{"formula": "t-ZrO2:Sc (P42/nmc) with 6.25% Sc on the cation sublattice and 1.56% charge-compensating V_O on the O sublattice", "case": "in-plane cell vectors of the polar phase's (111) plane scaled by 0% biaxial strain, own orientation of lowest energy, one special quasi-random Zr30Sc2O63 cell", "xc": "PBEsol", "remark": "not checked against measurements", "mean optical permittivity": 5.53}